First-principles data

Formula	Space group	Case	Functional	Substitutional energy [eV]
C2HfNb	#156	P_C center, 1 of 18 replaced	PET-OMat-S (machine-learned potential)	0.73